r2SCAN+U gives ordered W0.5Mo0.5F3 (No. 148) an effective density of states in the valence band at room temperature of 2.6e+20 cm⁻³, a ΔE to next VB (same spin) of 0.08 eV and a ΔE to VB top of opposite spin of 0.87 eV. r²SCAN predicts that La2ScVS6 (No. 14) has an effective density of states in the valence band at room temperature of 3.8e+19 cm⁻³, a ΔE to next VB (same spin) of 0.13 eV and a ΔE to VB top of opposite spin of 0.54 eV. r²SCAN gives UFeH6 (No. 12) an effective density of states in the valence band at room temperature of 6.2e+20 cm⁻³, a ΔE to next VB (same spin) of 0.04 eV and a ΔE to VB top of opposite spin of 0.85 eV. r2SCAN+rVV10 predicts that Gd(OH)2Cl (Pnma) has an effective density of states in the valence band at room temperature of 7.8e+19 cm⁻³, a ΔE to next VB (same spin) of 0.01 eV and a ΔE to VB top of opposite spin of 0.01 eV. r2SCAN+rVV10 predicts that RbCuAsCl6 (No. 5) has an effective density of states in the valence band at room temperature of 7.3e+20 cm⁻³, a ΔE to next VB (same spin) of 0.03 eV and a ΔE to VB top of opposite spin of 0.08 eV. r2SCAN+U predicts that Li6Fe5O12 (No. 5) has an effective density of states in the valence band at room temperature of 2.7e+20 cm⁻³, a ΔE to next VB (same spin) of 0.10 eV and a ΔE to VB top of opposite spin of 0.38 eV. r2SCAN+rVV10 gives Rb3AcPu2Te6 (C2/m) an effective density of states in the valence band at room temperature of 7.5e+18 cm⁻³, a ΔE to next VB (same spin) of 0.26 eV and a ΔE to VB top of opposite spin of 0.75 eV. r²SCAN predicts that CePmO2Te (No. 107) has an effective density of states in the valence band at room temperature of 1.2e+21 cm⁻³, a ΔE to next VB (same spin) of 1.24 eV and a ΔE to VB top of opposite spin of 1.32 eV. r2SCAN+U gives Ag4Mn3O8 (No. 155) an effective density of states in the valence band at room temperature of 1.1e+20 cm⁻³, a ΔE to next VB (same spin) of 0.00 eV and a ΔE to VB top of opposite spin of 0.29 eV. r2SCAN+rVV10 predicts that C7H5CuN3O2 (No. 62) has an effective density of states in the valence band at room temperature of 2.1e+20 cm⁻³, a ΔE to next VB (same spin) of 0.00 eV and a ΔE to VB top of opposite spin of 0.27 eV. r2SCAN+U+rVV10 predicts that Cr3SeBr7 (No. 156) has an effective density of states in the valence band at room temperature of 3.2e+20 cm⁻³, a ΔE to next VB (same spin) of 0.00 eV and a ΔE to VB top of opposite spin of 0.15 eV. r2SCAN+U predicts that LiSr4Mo3O12 (Im-3m) has an effective density of states in the valence band at room temperature of 4.2e+20 cm⁻³, a ΔE to next VB (same spin) of 0.00 eV and a ΔE to VB top of opposite spin of 1.46 eV. r²SCAN gives AmSb5O12 (No. 166) an effective density of states in the valence band at room temperature of 1.2e+21 cm⁻³, a ΔE to next VB (same spin) of 0.03 eV and a ΔE to VB top of opposite spin of 1.42 eV. r²SCAN gives NaCu(CO3)2 (No. 148) an effective density of states in the valence band at room temperature of 9.8e+20 cm⁻³, a ΔE to next VB (same spin) of 0.06 eV and a ΔE to VB top of opposite spin of 0.07 eV. r2SCAN+U+rVV10 gives molybdenum pentafluoride (No. 15) an effective density of states in the valence band at room temperature of 1.1e+21 cm⁻³, a ΔE to next VB (same spin) of 0.00 eV and a ΔE to VB top of opposite spin of 2.53 eV. r²SCAN gives Fr5AmO6 (No. 12) an effective density of states in the valence band at room temperature of 3.8e+20 cm⁻³, a ΔE to next VB (same spin) of 0.83 eV and a ΔE to VB top of opposite spin of 0.92 eV.